According to r2SCAN with HSE06 band edges, aluminum-site praseodymium in rhombohedral aluminum carbide (R-3m) (site 6c at 0 0 0.29) (remark: 4f levels left out) has a transition level ε(+/0) measured from the VBM of 0.38 eV and a transition level ε(+/0) measured down from the CBM of 1.78 eV. At the r²SCAN level, a (01-12) slab of Ag<sub>3</sub>F<sub>8</sub>Pd (R-3m) (top layer F, then 2 Ag) shows a vacuum work function of 6.51 eV.